Formula; System; Functional; Remark; Result
ZrF4(-111) in the β phase; ligand transfer F* + Ga(NMe2)3 → NMe2* + GaF(NMe2)2, which hands NMe2 to a top Zr atom (originally bonded to 6 F), 1.80 nm² surface cell; HSE06-D3(BJ)//r²SCAN+rVV10; not checked against measurements; "E_ads of the reactant prior to reaction (more negative = stronger binding) -1.49 eV; overall reaction energy, separated reactants to separated products 0.08 eV; reaction energy with products still adsorbed, relative to the separated reactants -0.91 eV; E_des of the gaseous product 0.99 eV"
hydroxylated w-ZnO(10-10) (3.0 terminal OH, 3.0 bridging OH and 3.0 H2O per nm²); reaction O-H* + AlMe3 → O-AlMe2* + CH4 (first ligand exchange), 1.34 nm² surface cell; HSE06-D3(BJ)//r²SCAN+rVV10; not checked against measurements; "adsorption energy before reaction, E(adsorbed) − E(separated) -1.57 eV; reaction energy ΔE, separated reactants → separated products -3.08 eV; energy change from separated reactants to products still adsorbed on the surface -3.31 eV; product desorption energy 0.22 eV"
(101) surface of α-cristobalite SiO2 with 4.9 Q³ silanols per nm²; reaction OH* + phenol → OPh* + H2O (surface group's replacement), 1.63 nm² supercell; r²SCAN+rVV10; not checked against measurements; "E(pre-reaction complex) − E(surface) − E(gas-phase reactant) -0.96 eV; overall reaction energy ΔE (isolated reactants → isolated products) -0.04 eV; E_rxn at the preferred site among those considered (non-interacting reactants to non-interacting products) -0.15 eV; relative energy of the adsorbed product state before desorption (separated reactants = 0) -0.46 eV; gaseous product desorption energy 0.42 eV"
InN(10-10) clean surface; "reaction CBr4(g) → CBr3* + Br* (dissociative adsorption; CBr3 goes to the In atom and Br to the N atom) at two bonded surface atoms (bare In and bare N), 1.61 nm² surface cell"; r²SCAN+rVV10; not checked against measurements; "adsorption energy before reaction, E(adsorbed) − E(separated) -1.29 eV; reaction energy ΔE, separated reactants → product -2.04 eV"
bare α-MoO3(010); ligand transfer O* + WOF4 → O-WOF3* + F*, which hands F to a top Mo atom (originally bonded to 6 O), 1.29 nm² cell; HSE06-D3(BJ)//r²SCAN+rVV10; "not checked against measurements; the slab may be too thin"; "E_ads of the reactant prior to reaction (more negative = stronger binding) -0.63 eV; ΔE_rxn (separated reactants → product) 0.45 eV; ΔE_rxn (separated reactants → product, most favourable site found) 0.21 eV"
bare Pt(111); reaction Cu(acac)2 → Cu(acac)* + acac* (dissociative adsorption), 1.07 nm² cell; RPBE//r²SCAN+rVV10; "not checked against measurements; its electronic state is in doubt"; adsorption energy before reaction, E(adsorbed) − E(separated) 0.88 eV
zinc-blende ZnS(110), with one H2S for each top Zn, a third of them split into SH and H; reaction S-H* + Ti(NMe2)4 → S-Ti(NMe2)3* + HNMe2 (first ligand exchange), 1.22 nm² cell; ωB97M-V//r²SCAN+rVV10; "not checked against measurements; the reference surface relaxed to a lower form"; "adsorption energy before reaction, E(adsorbed) − E(separated) -0.80 eV; reaction energy ΔE, separated reactants → separated products -1.20 eV; energy change from separated reactants to products still adsorbed on the surface -2.02 eV; product desorption energy 0.82 eV"
adsorbate-free Si(001)-(2×1) strained biaxially by +1.5% in the surface plane; reaction SiH2Cl2(g) → SiHCl2* + H* (dissociative adsorption) at the two atoms of one dimer (bare Si and bare Si), 2.44 nm² surface cell; RPBE//r²SCAN+rVV10; not checked against measurements; adsorption energy before reaction, E(adsorbed) − E(separated) 0.25 eV
fluorine-passivated β-Ga2O3(010) with 11.6 fluorine atoms per nm²; "ligand transfer F* + TiCl4 → Cl* + TiFCl3, which hands Cl to a top Ga atom (originally bonded to 3 F and 2 O; already with 2 Cl in place of as many F), 1.37 nm² surface cell"; HSE06-D3(BJ)//r²SCAN+rVV10; "not checked against measurements; the surface is metastable, as it has a lower form"; E_ads of the reactant prior to reaction (more negative = stronger binding) -1.38 eV
bare monoclinic HfO2(-111); "etch step *HfBr + HBr(g) → *HfBr-Br + H (on 1 O), where Br is shared with Hf (HBr splitting its H-Br bond; once the site has reacted with 1 HBr), 1.31 nm² cell"; r²SCAN+rVV10; not checked against measurements; E_ads of the reactant prior to reaction (more negative = stronger binding) -0.78 eV
ScF3(100) surface at a six-coordinate site; ligand transfer F* + Hacac → acac* + HF, which hands acac to a top Sc atom (originally bonded to 6 F), 1.62 nm² surface cell; ωB97M-V//r²SCAN+rVV10; not checked against measurements; "E_ads of the reactant prior to reaction (more negative = stronger binding) -1.94 eV; overall reaction energy, separated reactants to separated products -0.98 eV; reaction energy with products still adsorbed, relative to the separated reactants -1.30 eV; E_des of the gaseous product 0.32 eV"
bare Al(111); reaction W(CO)6 → W(CO)5* + CO* (dissociative adsorption), 1.10 nm² cell; rev-vdW-DF2//r²SCAN+rVV10; not checked against measurements; "adsorption energy before reaction, E(adsorbed) − E(separated) -0.33 eV; reaction energy ΔE, separated reactants → product -0.17 eV; reaction energy ΔE, separated reactants → product, at the most favorable site found -0.60 eV"
otherwise clean GaN(10-10); "reaction NH3(g) + CH3* → NH2* + CH4(g) (exchange with a surface group; the molecule's H atom bonds to the surface group's C atom, and the rest of the molecule stays on the surface) at a surface In atom next to N, a neighbouring N bears H, 1.32 nm² cell"; ωB97M-V//r²SCAN+rVV10; not checked against measurements; "adsorption energy before reaction, E(adsorbed) − E(separated) -1.61 eV; reaction energy ΔE, separated reactants → separated products -0.59 eV; energy change from separated reactants to products still adsorbed on the surface -0.89 eV; product desorption energy 0.30 eV"
bare Ge(100)-p(2×2), buckled-dimer reconstruction; reaction N2H4 → NHNH2* + H* (dissociative adsorption), 1.28 nm² surface cell; RPBE//r²SCAN+rVV10; not checked against measurements; "adsorption energy before reaction, E(adsorbed) − E(separated) -0.63 eV; reaction energy ΔE, separated reactants → product -0.16 eV; reaction energy ΔE, separated reactants → product, at the most favorable site found -0.43 eV"
clean InAs(001)-β2(2×4); reaction Ga(CH3)3(g) → Ga(CH3)2* + CH3* (dissociative adsorption) at the two atoms of one dimer (bare As and bare As), the dimer is a top one, 2.96 nm² cell; HSE06-D3(BJ)//r²SCAN+rVV10; not checked against measurements; "adsorption energy before reaction, E(adsorbed) − E(separated) -0.84 eV; reaction energy ΔE, separated reactants → product -1.52 eV"
hydrogen-terminated 4H-SiC(000-1) with one C-H bond per top-layer C atom; etch step (*Si)3CH + CF3(g) → (*Si)3C• + CHF3(g) (CF3• taking H), 0.98 nm² surface cell; RPBE//r²SCAN+rVV10; "not checked against measurements; on the hexagonally stacked one of this polytype's two terraces"; "E_ads = E(surface + reactant) − E(surface) − E(reactant) 0.10 eV; overall reaction energy (isolated reactants to isolated products) -0.30 eV; relative energy of the adsorbed product state (separated reactants = 0) -0.32 eV; desorption energy of the gas-phase product 0.02 eV"
hydroxylated anatase TiO2(001), with 4.7 terminal OH per nm²; "reaction O-TiBr3* + H2O → O-TiBr2(OH)* + HBr (co-reactant's ligand exchange; following O-H* + TiBr4 → O-TiBr3* + HBr; the grafted Ti is bonded to one O and one OH of the surface), 1.28 nm² cell"; RPBE//r²SCAN+rVV10; not checked against measurements; "adsorption energy before reaction, E(adsorbed) − E(separated) 0.14 eV; reaction energy ΔE, separated reactants → separated products 0.21 eV; energy change from the separated reactants to the separated products, at the energetically preferred site found 0.20 eV; energy change from separated reactants to products still adsorbed on the surface 0.51 eV; product desorption energy -0.30 eV"
amorphous InGaZnO4 with a surface OH density of 6.9 nm⁻²; reaction O-H* + SiH2Cl2 → O-SiH2Cl* + HCl (first ligand exchange), 1.16 nm² supercell; r²SCAN+rVV10; "not checked against measurements; one patch of a glass that a learned potential made"; "E(pre-reaction complex) − E(surface) − E(gas-phase reactant) -1.11 eV; overall reaction energy ΔE (isolated reactants → isolated products) -0.42 eV; E_rxn at the preferred site among those considered (non-interacting reactants to non-interacting products) -0.66 eV; relative energy of the adsorbed product state before desorption (separated reactants = 0) -0.97 eV; gaseous product desorption energy 0.55 eV"
Si0.5Ge0.5(100)-(2×1), with one H on each dimer atom; "etch step (*Ge)(*Si)GeF2 + HF(g) → (*Si)GeF3 + *GeH (HF breaking the Ge-Ge back bond; once the site has reacted with 1 HF), at the Ge that starts bonded to F at 1.75, F at 1.77, Si at 2.39 and Ge at 2.43 Å, whose 2.43 Å bond breaks, 1.22 nm² cell"; RPBE//r²SCAN+rVV10; "not checked against measurements; one random arrangement of the alloy"; "E_ads = E(surface + reactant) − E(surface) − E(reactant) -0.14 eV; ΔE (separated reactants → product) 0.40 eV"
α-AlF3(01-12) at its sixfold site; ligand transfer F* + SiHCl(CH3)2 → H* + SiFCl(CH3)2, which hands H to a top Al atom (originally bonded to 6 F), 1.92 nm² cell; rev-vdW-DF2//r²SCAN+rVV10; not checked against measurements; "E_ads of the reactant prior to reaction (more negative = stronger binding) -0.93 eV; overall reaction energy, separated reactants to separated products 0.44 eV; reaction energy with products still adsorbed, relative to the separated reactants -0.80 eV; E_des of the gaseous product 1.24 eV"
GaN(10-10) clean surface; reaction H2 → H* + H* (dissociative adsorption), 0.99 nm² surface cell; rev-vdW-DF2//r²SCAN+rVV10; not checked against measurements; "adsorption energy before reaction, E(adsorbed) − E(separated) -0.12 eV; reaction energy ΔE, separated reactants → product -1.30 eV; reaction energy ΔE, separated reactants → product, at the most favorable site found -1.75 eV"
β-Si3N4(0001) with respective NH2 and NH surface densities of 6.0 and 6.0 nm⁻²; "reaction Ta-N-H* + Si2Cl6 → Ta-N-Si(SiCl3)Cl2* + HCl (next cycle's ligand exchange; following N-H* + TaCl5 → N-TaCl4* + HCl and then N-TaCl4* + NH3 → N-TaCl3(NH2)* + HCl and then N-TaCl3(NH2)* + NH3 → N-TaCl2(NH2)2* + HCl and then N-TaCl2(NH2)2* + NH3 → N-TaCl(NH2)3* + HCl and then N-TaCl(NH2)3* + NH3 → N-Ta(NH2)4* + HCl; the grafted Ta is bonded to one NH of the surface; SiCl3 = trichlorosilyl), 1.50 nm² supercell"; r²SCAN+rVV10; not checked against measurements; E(pre-reaction complex) − E(surface) − E(gas-phase reactant) -1.58 eV
bare α-Al2O3(1-102); etch step CH2F2(g) → CH2F (on 1 Al and 1 O) + F (on 1 Al) (CH2F2 breaking its C-F bond), 1.22 nm² cell; HSE06-D3(BJ)//r²SCAN+rVV10; not checked against measurements; "E_ads = E(surface + reactant) − E(surface) − E(reactant) -0.79 eV; ΔE (separated reactants → product) -1.86 eV"
clean MgO(100) surface; ligand transfer O* + BBr3 → O-BBr2* + Br*, which hands Br to a top Mg atom (originally bonded to 5 O), 1.41 nm² surface cell; HSE06-D3(BJ)//r²SCAN+rVV10; not checked against measurements; E_ads of the reactant prior to reaction (more negative = stronger binding) -2.80 eV
clean germanium (001) surface with a 2×1 reconstruction; "reaction NH3(g) → NH2* + H* (dissociative adsorption; NH2 goes to the Ge atom and H to the Sn atom) at neighbouring atoms of two dimers in one row (bare Ge and bare Sn), 2.56 nm² surface cell"; r²SCAN+rVV10; not checked against measurements; "adsorption energy before reaction, E(adsorbed) − E(separated) -1.21 eV; reaction energy ΔE, separated reactants → product -0.42 eV"
AlN(10-10) clean surface; "reaction C3H8(g) → CH(CH3)2* + H* (dissociative adsorption; CH(CH3)2 goes to the Al atom and H to the N atom) at two bonded surface atoms (bare Al and bare N), 1.23 nm² surface cell"; r²SCAN+rVV10; not checked against measurements; "adsorption energy before reaction, E(adsorbed) − E(separated) -0.60 eV; reaction energy ΔE, separated reactants → product -1.59 eV"